Computed values

compound  space group  system  method  result
tetragonal CuHg₂AlTe₄  I4̄  -  r2SCAN+rVV10  shear modulus 19 GPa; Young's modulus 51 GPa
MgZn4Te5  P3m1  gap: HSE06, wavelength: 589, thickness: 500  r2SCAN with independent particles and HSE06's gap, where absorption reaches 1 per μm  photon energy at which absorption reaches 1 per μm 2.28 eV